First-principles data

Q: What does r2SCAN meta-GGA give for a substitutional Na impurity at the Sn site (Na_Sn) in tetragonal SnO (charge -1, atom: Sn with 4 O at 2.16 to 2.28 Å, 3.4 Å from the defect)?
A: The Sn Bader charge q (ground state) is 1.32 e and the Bader charge difference Δq of Sn (defective minus pristine crystal) is 0.00 e.

Task: estimate the r2SCAN meta-GGA result for Sn on Ti's site in Ti2AlC (P63/mmc).
Answer: partial charge on tin from Bader analysis 0.13 e, magnetic moment on the Sn atom 0 Bohr magnetons, defect relaxation volume 4.5 Å³, shortest tin-carbon distance 2.39 Å, shortest tin-aluminum distance 2.87 Å and shortest tin-titanium distance 3.08 Å

Task: estimate the r2SCAN on r2SCAN+rVV10 geometries result for a Sn atom (bonded to 4 N, and to O of the surface) of intact adsorbed Sn(NMe2)4 on hydroxylated (-111) face of monoclinic-phase ZrO2 bearing 4.5 bridging OH groups per square nanometer (coverage 0.75 per nm²) (remark: a bond of the surface opens).
Answer: ground-state QTAIM charge of Sn 2.18 e, Q_Bader of Sn (final state, incl. core-hole charge) 2.37 e and core-hole-induced increase in the adsorbate's Bader electron count (overestimates CT) 0.20

Task: estimate the r2SCAN meta-GGA result for a substitutional Sn impurity at the Nb site (Sn_Nb) in hexagonal NbSi2 (P6_222).
Answer: partial charge on tin from Bader analysis 0.41 e, magnetic moment on the Sn atom 0 Bohr magnetons, defect relaxation volume 8.1 Å³, shortest tin-silicon distance 2.73 Å and shortest tin-niobium distance 3.23 Å

Task: estimate the r2SCAN meta-GGA result for Sn migration by the interstitial mechanism in MoN (Pnma) (axes b < c < a).
Answer: q_Bader(Sn) at the transition state 0.73 e, Sn magnetic moment at the saddle point 0 Bohr magnetons, transition-state relaxation volume 31.8 Å³, closest Sn-N contact in the saddle-point configuration 1.96 Å and closest Sn-Mo contact in the saddle-point configuration 2.38 Å

Q: What does r2SCAN meta-GGA give for an extra Sn atom in amorphous Ni55W45 (relaxed from the largest voids, mean over sites) (remark: a learned potential made the glass)?
A: The Bader effective charge of Sn at the easiest hop's saddle, positive for electron loss is 0.21 e, the Bader volume of Sn at the transition state of the easiest hop is 16.9 Å³, the local magnetic moment of Sn at the transition state of the lowest-barrier jump is 0 Bohr magnetons and the NN distance of Sn (saddle point, lowest-barrier hop) is 2.44 Å.

Task: estimate the r2SCAN meta-GGA result for a substitutional Sn atom neighboring a substitutional Bi atom (Sn_Ge–Bi_Ge) in Ge (at the measured lattice, charge +1, atom: Sn with 3 Ge at 2.57 Å and 1 Bi at 2.81 Å, part of the defect).
Answer: Sn Bader charge q (ground state) 0.30 e

Q: What does r2SCAN meta-GGA give for vacancy-mediated Sn diffusion in trigonal W2C (P-31m) (on W's site, paired with a vacancy of W)?
A: The QTAIM charge of Sn in the ground-state configuration is 0.31 e, the magnetic moment of Sn in the lowest-energy state is 0 Bohr magnetons, the ΔV_rel (ground state) is 1.1 Å³, the d_min(Sn-C) in the lowest-energy configuration is 2.59 Å and the d_min(Sn-W) in the lowest-energy configuration is 2.72 Å.

Q: What does r2SCAN meta-GGA give for Sn on Re's site in Re (P63/mmc)?
A: The partial charge on tin from Bader analysis is 0.32 e, the magnetic moment on the Sn atom is 0 Bohr magnetons, the defect relaxation volume is 4.5 Å³ and the shortest tin-rhenium distance is 2.80 Å.